Computed values

According to HSE06 hybrid DFT, a hexagonal barium silver phosphide BaAgP(11-20) slab in No. 194 (6.6 Å film) has an average nearest-neighbor distance ⟨dNN⟩ of 2.729 Å, a distance between the top and bottom atomic planes of the slab of 4.592 Å and a shortest nearest-neighbor distance of 2.460 Å.
According to r2SCAN meta-GGA, the (10-10) surface of NiGe in P6/mmm (14.3 Å film) has an average nearest-neighbor distance ⟨dNN⟩ of 2.403 Å, a distance between the top and bottom atomic planes of the slab of 12.86 Å and a shortest nearest-neighbor distance of 2.315 Å.
According to r2SCAN meta-GGA, an orthorhombic Ga3NPSb(100) slab in No. 44 (7.3 Å film) has an average nearest-neighbor distance ⟨dNN⟩ of 2.192 Å, a distance between the top and bottom atomic planes of the slab of 6.122 Å and a shortest nearest-neighbor distance of 1.910 Å.
At the DFT (PBEsol) level, a (0001)-oriented film of Ti3Mo2 intermetallic (about 9 Å thick ({111} on the underlying cubic axes), with V for the outermost Ti) shows an average nearest-neighbor distance ⟨dNN⟩ of 2.539 Å, a vertical distance between the top and bottom atoms of 7.397 Å and a substituent–host NN distance in the slab of 2.406 Å.
According to HSE06 hybrid DFT, a rhombohedral cesium gold arsenide Cs5AuAs2(11-20) slab in No. 166 (12.3 Å film) has an average nearest-neighbor distance ⟨dNN⟩ of 3.184 Å, a distance between the top and bottom atomic planes of the slab of 10.57 Å and a shortest nearest-neighbor distance of 2.505 Å.
According to r2SCAN meta-GGA, a monoclinic La3NPSb(001) slab in No. 11 (9.2 Å film) has an average nearest-neighbor distance ⟨dNN⟩ of 2.629 Å, a distance between the top and bottom atomic planes of the slab of 6.484 Å and a shortest nearest-neighbor distance of 2.168 Å.
At the r2SCAN meta-GGA level, the (10-10) surface of Sc2ZrAl6 in P6/mmm (13.3 Å film) shows an average nearest-neighbor distance ⟨dNN⟩ of 2.721 Å, a distance between the top and bottom atomic planes of the slab of 11.37 Å and a shortest nearest-neighbor distance of 2.568 Å.
According to r2SCAN meta-GGA, a (010)-oriented surface of orthorhombic BaIn intermetallic in No. 63 (18.7 Å film) has an average nearest-neighbor distance ⟨dNN⟩ of 3.395 Å, a distance between the top and bottom atomic planes of the slab of 17.24 Å and a shortest nearest-neighbor distance of 3.193 Å.
At the r2SCAN meta-GGA level, the (100) surface of KRh2P2 in I4/mmm (3.9 Å film) shows an average nearest-neighbor distance ⟨dNN⟩ of 2.466 Å, a distance between the top and bottom atomic planes of the slab of 2.711 Å and a shortest nearest-neighbor distance of 2.209 Å.
According to r2SCAN meta-GGA, a (110)-oriented surface of tetragonal NbRu5Al4 intermetallic in No. 123 (6.4 Å film) has an average nearest-neighbor distance ⟨dNN⟩ of 2.561 Å, a distance between the top and bottom atomic planes of the slab of 4.516 Å and a shortest nearest-neighbor distance of 2.523 Å.
According to r2SCAN meta-GGA, a (100)-oriented surface of tetragonal Sr2Cu intermetallic in No. 140 (11.4 Å film) has an average nearest-neighbor distance ⟨dNN⟩ of 3.064 Å, a distance between the top and bottom atomic planes of the slab of 10.22 Å and a shortest nearest-neighbor distance of 3.035 Å.
According to r2SCAN meta-GGA, a tetragonal scandium cobalt antimonide ScCo4Sb2(100) slab in No. 136 (7.3 Å film) has an average nearest-neighbor distance ⟨dNN⟩ of 2.402 Å, a distance between the top and bottom atomic planes of the slab of 7.237 Å and a shortest nearest-neighbor distance of 2.281 Å.
According to DFT (PBEsol), a (110)-oriented film of zirconium tantalum carbide ZrTaC (about 9 Å thick (on the ordered crystal's own axes), with Ge for the outermost C) has an average nearest-neighbor distance ⟨dNN⟩ of 2.222 Å, a vertical distance between the top and bottom atoms of 9.044 Å and a substituent–host NN distance in the slab of 2.587 Å.
According to r2SCAN meta-GGA, a tetragonal calcium gold copper germanide CaAuCuGe2(100) slab in No. 119 (10.6 Å film) has an average nearest-neighbor distance ⟨dNN⟩ of 2.604 Å, a distance between the top and bottom atomic planes of the slab of 9.334 Å and a shortest nearest-neighbor distance of 2.436 Å.
At the r2SCAN meta-GGA level, the (11-20) surface of SrAl in R-3m (11.2 Å film) shows an average nearest-neighbor distance ⟨dNN⟩ of 2.979 Å, a distance between the top and bottom atomic planes of the slab of 9.099 Å and a shortest nearest-neighbor distance of 2.539 Å.
According to r2SCAN meta-GGA, a monoclinic magnesium gallium germanide Mg2GaGe(010) slab in No. 11 (4.0 Å film) has an average nearest-neighbor distance ⟨dNN⟩ of 2.671 Å, a distance between the top and bottom atomic planes of the slab of 3.092 Å and a shortest nearest-neighbor distance of 2.619 Å.
At the r2SCAN meta-GGA level, a (10-11)-oriented surface of rhombohedral IrRh4 intermetallic in No. 166 (4.6 Å film) shows an average nearest-neighbor distance ⟨dNN⟩ of 2.534 Å, a distance between the top and bottom atomic planes of the slab of 4.183 Å and a shortest nearest-neighbor distance of 2.485 Å.
According to r2SCAN meta-GGA, a rhombohedral Au2SbTe(11-20) slab in No. 166 (4.0 Å film) has an average nearest-neighbor distance ⟨dNN⟩ of 2.645 Å, a distance between the top and bottom atomic planes of the slab of 2.799 Å and a shortest nearest-neighbor distance of 2.620 Å.
At the r2SCAN meta-GGA level, a (001)-oriented surface of tetragonal MoAl4 intermetallic in No. 87 (10.5 Å film) shows an average nearest-neighbor distance ⟨dNN⟩ of 2.643 Å, a distance between the top and bottom atomic planes of the slab of 8.864 Å and a shortest nearest-neighbor distance of 2.624 Å.
According to r2SCAN meta-GGA, a (101)-oriented surface of tetragonal RhNi2Al3 intermetallic in No. 123 (13.8 Å film) has an average nearest-neighbor distance ⟨dNN⟩ of 2.461 Å, a distance between the top and bottom atomic planes of the slab of 12.66 Å and a shortest nearest-neighbor distance of 2.352 Å.
According to r2SCAN meta-GGA, a (110)-oriented surface of tetragonal InBi intermetallic in No. 87 (8.5 Å film) has an average nearest-neighbor distance ⟨dNN⟩ of 3.183 Å, a distance between the top and bottom atomic planes of the slab of 7.260 Å and a shortest nearest-neighbor distance of 3.149 Å.
According to HSE06 hybrid DFT, the (11-20) surface of SrNi2F6 in P-31m (10.4 Å film) has an average nearest-neighbor distance ⟨dNN⟩ of 2.020 Å, a distance between the top and bottom atomic planes of the slab of 9.567 Å and a shortest nearest-neighbor distance of 1.906 Å.
At the r2SCAN meta-GGA level, a (110)-oriented surface of monoclinic Pd2NiAu3Sn6 intermetallic in No. 12 (12.1 Å film) shows an average nearest-neighbor distance ⟨dNN⟩ of 2.665 Å, a distance between the top and bottom atomic planes of the slab of 11.25 Å and a shortest nearest-neighbor distance of 2.560 Å.
At the r2SCAN meta-GGA level, a (110)-oriented surface of cubic PdNiIn2 intermetallic in No. 225 (4.5 Å film) shows an average nearest-neighbor distance ⟨dNN⟩ of 2.706 Å, a distance between the top and bottom atomic planes of the slab of 2.522 Å and a shortest nearest-neighbor distance of 2.677 Å.
At the HSE06 hybrid DFT level, the (100) surface of HfTi2SiO8 in Imm2 (9.6 Å film) shows an average nearest-neighbor distance ⟨dNN⟩ of 1.799 Å, a distance between the top and bottom atomic planes of the slab of 8.999 Å and a shortest nearest-neighbor distance of 1.710 Å.
At the r2SCAN meta-GGA level, the (111) surface of Y6Al2C in Fm-3m (5.5 Å film) shows an average nearest-neighbor distance ⟨dNN⟩ of 2.589 Å, a distance between the top and bottom atomic planes of the slab of 2.878 Å and a shortest nearest-neighbor distance of 2.410 Å.
At the r2SCAN meta-GGA level, an orthorhombic zirconium nickel boride ZrNi5B2(010) slab in No. 71 (15.2 Å film) shows an average nearest-neighbor distance ⟨dNN⟩ of 2.100 Å, a distance between the top and bottom atomic planes of the slab of 14.33 Å and a shortest nearest-neighbor distance of 2.012 Å.
According to DFT (PBEsol), a (010) film of PdZn5 (about 12 Å thick, with Mg for the outermost Zn) has an average nearest-neighbor distance ⟨dNN⟩ of 2.737 Å, a vertical distance between the top and bottom atoms of 12.56 Å and a substituent–host NN distance in the slab of 2.757 Å.
According to HSE06 hybrid DFT, an orthorhombic SrScAgSSe2(110) slab in No. 63 (7.7 Å film) has an average nearest-neighbor distance ⟨dNN⟩ of 2.625 Å, a distance between the top and bottom atomic planes of the slab of 8.024 Å and a shortest nearest-neighbor distance of 2.485 Å.
According to HSE06 hybrid DFT, the (100) surface of CdZnSSe in Pmn21 (6.1 Å film) has an average nearest-neighbor distance ⟨dNN⟩ of 2.372 Å, a distance between the top and bottom atomic planes of the slab of 4.341 Å and a shortest nearest-neighbor distance of 2.253 Å.
At the r2SCAN meta-GGA level, a (001)-oriented surface of orthorhombic LaZrCu intermetallic in No. 63 (12.3 Å film) shows an average nearest-neighbor distance ⟨dNN⟩ of 2.820 Å, a distance between the top and bottom atomic planes of the slab of 10.10 Å and a shortest nearest-neighbor distance of 2.703 Å.
According to HSE06 hybrid DFT, an orthorhombic indium gallium aluminum phosphide InGaAlP3(110) slab in No. 36 (7.7 Å film) has an average nearest-neighbor distance ⟨dNN⟩ of 2.345 Å, a distance between the top and bottom atomic planes of the slab of 7.246 Å and a shortest nearest-neighbor distance of 2.271 Å.